Computed values

Co3Fe3Pt2 in P21/m (2 + 2 superlattice) was studied in DFT-PBEsol, where its ρ equals 12.70 g cm⁻³, its ⟨dNN⟩ equals 2.519 Å, its a equals 4.475 Å, its lattice constant b equals 5.140 Å, its unit-cell parameter c equals 8.351 Å and its β (conventional cell) equals 90.43 °. HfTe8Ti2Zr in P2/m (2 + 2 superlattice) was studied in r2SCAN+D3(BJ), where its ρ equals 6.677 g cm⁻³, its ⟨dNN⟩ equals 2.802 Å, its a equals 6.725 Å, its lattice constant b equals 3.884 Å, its unit-cell parameter c equals 26.40 Å and its β (conventional cell) equals 90.06 °. Within hybrid DFT (HSE06), C2CdHgN4 in R-3m (2 + 2 superlattice) is found to have a ρ of 5.943 g cm⁻³, a ⟨dNN⟩ of 1.520 Å, an a of 3.622 Å, a unit-cell parameter c of 58.00 Å, a mean separation ⟨d⟩ between cadmium and its 6 closest neighbors of 2.396 Å and a mean separation ⟨d⟩ between mercury and its 6 closest neighbors of 2.418 Å. MnAg4ZnAl2 in P4/mmm was studied in DFT-PBEsol, where its ρ equals 8.109 g cm⁻³, its ⟨dNN⟩ equals 2.743 Å, its a equals 4.129 Å, its unit-cell parameter c equals 7.276 Å and its mean separation ⟨d⟩ between silver and its 12 closest neighbors equals 2.808 Å. Within DFT-PBEsol, Cl2Eu2FH in P-4m2 (1 + 1 superlattice) is found to have a ρ of 6.075 g cm⁻³, a ⟨dNN⟩ of 2.617 Å, an a of 3.978 Å, a unit-cell parameter c of 6.821 Å, a mean separation ⟨d⟩ between fluorine and its 4 closest neighbors of 2.430 Å and a mean separation ⟨d⟩ between hydrogen and its 4 closest neighbors of 2.430 Å. Ba2MgS2Se2Sr in P2/m (2 + 2 superlattice) was studied in hybrid DFT (HSE06), where its ρ equals 4.346 g cm⁻³, its ⟨dNN⟩ equals 2.967 Å, its a equals 7.534 Å, its lattice constant b equals 4.353 Å, its unit-cell parameter c equals 14.41 Å and its β (conventional cell) equals 100.1 °. Sr3CaAg2Sb2 in P-4m2 was studied in hybrid DFT (HSE06), where its ρ equals 5.187 g cm⁻³, its ⟨dNN⟩ equals 3.386 Å, its a equals 5.564 Å, its unit-cell parameter c equals 7.882 Å and its mean separation ⟨d⟩ between silver and its 14 closest neighbors equals 3.635 Å. Within DFT-PBEsol, Co3Fe3Ni2 in P2/c (2 + 2 superlattice) is found to have a ρ of 8.965 g cm⁻³, a ⟨dNN⟩ of 2.430 Å, an a of 4.316 Å, a lattice constant b of 4.895 Å, a unit-cell parameter c of 8.205 Å and a β (conventional cell) of 99.33 °. Cu2Ta5V5 in Pmmm (1 + 1 superlattice) was studied in DFT (r2SCAN), where its ρ equals 11.74 g cm⁻³, its ⟨dNN⟩ equals 2.668 Å, its a equals 4.422 Å, its lattice constant b equals 4.527 Å, its unit-cell parameter c equals 9.093 Å and its mean separation ⟨d⟩ between vanadium and its 14 closest neighbors equals 2.886 Å. C2GeSnV4 in P-6m2 (1 + 1 superlattice) was studied in DFT (r2SCAN), where its ρ equals 6.927 g cm⁻³, its ⟨dNN⟩ equals 2.212 Å, its a equals 3.050 Å, its unit-cell parameter c equals 12.47 Å, its mean separation ⟨d⟩ between tin and its 12 closest neighbors equals 2.952 Å and its mean separation ⟨d⟩ between germanium and its 12 closest neighbors equals 2.829 Å. Within DFT (r2SCAN), FeNiRh2Zr8 in P4212 (2 + 2 superlattice) is found to have a ρ of 7.562 g cm⁻³, a ⟨dNN⟩ of 2.742 Å, an a of 6.419 Å, a unit-cell parameter c of 11.19 Å, a mean separation ⟨d⟩ between iron and its 10 closest neighbors of 2.770 Å and a mean separation ⟨d⟩ between nickel and its 10 closest neighbors of 2.770 Å. Within hybrid DFT (HSE06), ordered Ba0.5Sr0.5O in P-3m1 (2 + 2 superlattice) is found to have a ρ of 5.731 g cm⁻³, a ⟨dNN⟩ of 2.642 Å, an a of 3.661 Å, a unit-cell parameter c of 12.83 Å, a mean separation ⟨d⟩ between barium and its 6 closest neighbors of 2.695 Å and a mean separation ⟨d⟩ between strontium and its 6 closest neighbors of 2.612 Å. GePtSi in P4/mmm (2 + 2 superlattice) was studied in DFT (r2SCAN), where its ρ equals 9.584 g cm⁻³, its ⟨dNN⟩ equals 2.519 Å, its a equals 4.161 Å, its unit-cell parameter c equals 11.84 Å, its mean separation ⟨d⟩ between silicon and its 4 closest neighbors equals 2.476 Å and its mean separation ⟨d⟩ between germanium and its 4 closest neighbors equals 2.636 Å. CaAuZn in Pnma was studied in DFT (r2SCAN), where its ρ equals 7.940 g cm⁻³, its ⟨dNN⟩ equals 2.792 Å, its a equals 7.181 Å, its lattice constant b equals 4.524 Å, its unit-cell parameter c equals 7.787 Å and its mean separation ⟨d⟩ between calcium and its 16 closest neighbors equals 3.352 Å. Within DFT (r2SCAN), LaYAs2Te2 in P21/m (2 + 2 superlattice) is found to have a ρ of 6.373 g cm⁻³, a ⟨dNN⟩ of 2.917 Å, an a of 8.527 Å, a lattice constant b of 4.125 Å, a unit-cell parameter c of 18.75 Å and a β (conventional cell) of 90.04 °. AuCd2In2Rh in P4/mmm (4 + 4 superlattice) was studied in DFT (r2SCAN), where its ρ equals 9.418 g cm⁻³, its ⟨dNN⟩ equals 2.744 Å, its a equals 4.495 Å, its unit-cell parameter c equals 26.33 Å, its mean separation ⟨d⟩ between indium and its 10 closest neighbors equals 3.044 Å and its mean separation ⟨d⟩ between cadmium and its 10 closest neighbors equals 3.045 Å. Within DFT (r2SCAN), Ir5Ta in Cmmm is found to have a ρ of 21.44 g cm⁻³, a ⟨dNN⟩ of 2.714 Å, an a of 3.891 Å, a lattice constant b of 11.66 Å, a unit-cell parameter c of 3.900 Å and a mean separation ⟨d⟩ between tantalum and its 12 closest neighbors of 2.745 Å. Within DFT (r2SCAN), AlInNSb in P-4m2 is found to have a ρ of 5.728 g cm⁻³, a ⟨dNN⟩ of 2.238 Å, an a of 3.320 Å, a unit-cell parameter c of 14.60 Å and a mean separation ⟨d⟩ between nitrogen and its 4 closest neighbors of 2.074 Å. NbCrB3 in C2/m (2 + 2 superlattice) was studied in DFT-PBEsol, where its ρ equals 6.614 g cm⁻³, its ⟨dNN⟩ equals 1.948 Å, its a equals 18.80 Å, its lattice constant b equals 3.153 Å, its unit-cell parameter c equals 6.009 Å and its β (conventional cell) equals 90.50 °. Within DFT (r2SCAN), GaInK2S4 in P1 (2 + 2 superlattice) is found to have a ρ of 2.528 g cm⁻³, a ⟨dNN⟩ of 2.537 Å, an a of 7.003 Å, a lattice constant b of 7.006 Å, a unit-cell parameter c of 12.45 Å and a mean separation ⟨d⟩ between indium and its 4 closest neighbors of 2.477 Å. Within DFT-PBEsol, GaIrV6 in Pm-3 (1 + 1 superlattice) is found to have a ρ of 8.954 g cm⁻³, a ⟨dNN⟩ of 2.406 Å, an a of 4.722 Å, a mean separation ⟨d⟩ between iridium and its 12 closest neighbors of 2.632 Å and a mean separation ⟨d⟩ between gallium and its 12 closest neighbors of 2.647 Å. AlCo2FeGaHfIr2 in P-4m2 (1 + 1 superlattice) was studied in DFT-PBEsol, where its ρ equals 12.78 g cm⁻³, its ⟨dNN⟩ equals 2.564 Å, its a equals 4.261 Å, its unit-cell parameter c equals 5.964 Å, its mean separation ⟨d⟩ between gallium and its 12 closest neighbors equals 2.699 Å and its mean separation ⟨d⟩ between aluminum and its 12 closest neighbors equals 2.767 Å. C3Hf2SZr2 in Cmmm (1 + 1 superlattice) was studied in DFT (r2SCAN), where its ρ equals 9.056 g cm⁻³, its ⟨dNN⟩ equals 2.344 Å, its a equals 6.872 Å, its lattice constant b equals 9.610 Å, its unit-cell parameter c equals 3.374 Å and its mean separation ⟨d⟩ between hafnium and its 6 closest neighbors equals 2.408 Å. Sn2SeS in P-1 (4 + 4 superlattice) was studied in r2SCAN+rVV10, where its ρ equals 5.651 g cm⁻³, its ⟨dNN⟩ equals 2.683 Å, its a equals 4.333 Å, its lattice constant b equals 6.085 Å, its unit-cell parameter c equals 16.38 Å and its mean separation ⟨d⟩ between sulfur and its 5 closest neighbors equals 2.905 Å. GeNb5RuSi in Pmm2 (1 + 1 superlattice) was studied in DFT (r2SCAN), where its ρ equals 8.597 g cm⁻³, its ⟨dNN⟩ equals 2.580 Å, its a equals 5.050 Å, its lattice constant b equals 5.062 Å, its unit-cell parameter c equals 5.034 Å and its mean separation ⟨d⟩ between germanium and its 12 closest neighbors equals 2.827 Å. Ir2Co3Ni3 in Pmm2 (1 + 1 superlattice) was studied in DFT (r2SCAN), where its ρ equals 12.97 g cm⁻³, its ⟨dNN⟩ equals 2.520 Å, its a equals 2.578 Å, its lattice constant b equals 8.246 Å, its unit-cell parameter c equals 4.439 Å and its mean separation ⟨d⟩ between cobalt and its 12 closest neighbors equals 2.555 Å. AlNiTcTi in F-43m was studied in DFT (r2SCAN), where its ρ equals 7.156 g cm⁻³, its ⟨dNN⟩ equals 2.593 Å, its a equals 5.989 Å and its mean separation ⟨d⟩ between nickel and its 8 closest neighbors equals 2.593 Å. AlAs2GaIn2Sb2 in Cm (4 + 4 superlattice) was studied in DFT (r2SCAN), where its ρ equals 5.197 g cm⁻³, its ⟨dNN⟩ equals 2.584 Å, its a equals 14.37 Å, its lattice constant b equals 4.337 Å, its unit-cell parameter c equals 14.99 Å and its β (conventional cell) equals 100.2 °. Within hybrid DFT (HSE06), CdHg2S4Zn in Cm (1 + 1 superlattice) is found to have a ρ of 6.049 g cm⁻³, a ⟨dNN⟩ of 2.454 Å, an a of 13.60 Å, a lattice constant b of 4.082 Å, a unit-cell parameter c of 7.096 Å and a β (conventional cell) of 99.78 °. Within DFT (r2SCAN), AlCrNbV in Ama2 is found to have a ρ of 6.424 g cm⁻³, a ⟨dNN⟩ of 2.461 Å, an a of 4.910 Å, a lattice constant b of 6.641 Å, a unit-cell parameter c of 7.066 Å and a mean separation ⟨d⟩ between chromium and its 14 closest neighbors of 2.838 Å. AlB2CuNi in Cmmm (2 + 2 superlattice) was studied in DFT (r2SCAN), where its ρ equals 5.743 g cm⁻³, its ⟨dNN⟩ equals 2.004 Å, its a equals 2.995 Å, its lattice constant b equals 10.63 Å, its unit-cell parameter c equals 12.41 Å and its mean separation ⟨d⟩ between nickel and its 6 closest neighbors equals 2.202 Å. BaLaLuO2 in P4/mmm (1 + 1 superlattice) was studied in DFT (r2SCAN), where its ρ equals 5.205 g cm⁻³, its ⟨dNN⟩ equals 2.610 Å, its a equals 4.058 Å, its unit-cell parameter c equals 18.73 Å, its mean separation ⟨d⟩ between lanthanum and its 4 closest neighbors equals 2.386 Å and its mean separation ⟨d⟩ between lutetium and its 4 closest neighbors equals 2.202 Å.